{"compound": "Mn2SnPb3", "space_group": "Fmm2", "method": "r²SCAN", "magnetic moment per atom [μB/atom]": 1.17}
{"compound": "TaW4N5", "space_group": "Cm", "system": "point defect Mo_W (site 1 of 2), on 1 of 12 sublattice sites", "method": "r²SCAN", "density of states N(E) averaged over approximately E_F ± 0.4 eV [states/eV per atom]": 0.451}
{"compound": "SrNi4In2", "space_group": "I4/mcm", "system": "(101) surface, 11.0 Å film", "method": "r²SCAN", "WF [eV]": 3.53}
{"compound": "BaPtIn2 (110)", "space_group": "Cmcm", "system": "8.4 Å thick film", "method": "PBEsol", "WF [eV]": 3.55}
{"compound": "ScGaAl4N6", "space_group": "P3m1", "system": "O substituting for N (site 2 of 6), 1 in 24", "method": "MACE-MPA-0 (machine-learned potential)", "ΔE_sub [eV]": -2.14}
{"compound": "RbCdGeAs2 (110)", "space_group": "P-1", "system": "12.5 Å thick film", "method": "HSE06", "ionization potential (IP) [eV]": 3.99}
{"compound": "LaRhGa (11-20)", "space_group": "P6_3/mmc", "system": "6.5 Å thick film", "method": "PBEsol", "remark": "doubtful: the cell's symmetry or starting geometry may have kept it from a lower structure", "WF [eV]": 3.53}
{"compound": "RuNi2Cu2", "space_group": "R-3m", "system": "(10-11) surface, 4.4 Å film", "method": "r2SCAN+SOC", "remark": "doubtful: it includes the strain energy of another functional's geometry", "surface energy per unit area [J/m²]": 2.35}
{"compound": "Mo2Si", "space_group": "P-31m", "method": "mBEEF", "theoretical energy band gap [eV]": 0.00}
{"compound": "orthorhombic LaInO3", "space_group": "Pnma", "system": "Na substituting for In, 1 in 8", "method": "r2SCAN+rVV10", "theoretical widest gap in the density of states around E_F [eV]": 3.689, "theoretical gap between the highest occupied and lowest unoccupied levels [eV]": 0.000}
{"compound": "CrNi9Cu2", "space_group": "P4/mmm", "system": "neutral Cu-on-Ni antisite (site 1 of 4), 48-atom cell, from the pure elements", "method": "BEEF-vdW", "remark": "doubtful: it includes the strain energy of another functional's geometry", "energy of formation [eV]": 0.39}
{"compound": "ZrNi2Cu (100)", "space_group": "I4/mmm", "system": "5.7 Å thick film", "method": "r2SCAN+rVV10", "surface energy per unit area [J/m²]": 2.40}
{"compound": "NiAs-type MgSe", "space_group": "P6_3/mmc", "system": "point defect V_Se^0, 36-atom simulation cell, Se-rich chemical potentials", "method": "PBEsol", "energy of formation [eV]": 4.06}
{"compound": "U2SbAsSe2 (010)", "space_group": "P2_1/m", "system": "8.0 Å thick film", "method": "PBEsol", "average nearest-neighbour interatomic distance [angstrom]": 2.809, "separation of the film's two opposite outermost atomic planes [angstrom]": 6.459, "shortest interatomic distance d_min [angstrom]": 2.705}
{"compound": "HfMnIr2 (110)", "space_group": "Fm-3m", "system": "6.7 Å thick film", "method": "PBEsol+DMFT", "max. long-lived d moment (PM state) [μB]": 4.106, "maximum equal-time d-shell moment [μB]": 4.188}
{"compound": "Ca3AuIn3Ge2 (10-10)", "space_group": "P-62m", "system": "6.3 Å thick film", "method": "vdW-DF2", "density of states N(E) averaged over approximately E_F ± 0.2 eV [states/eV per atom]": 0.852}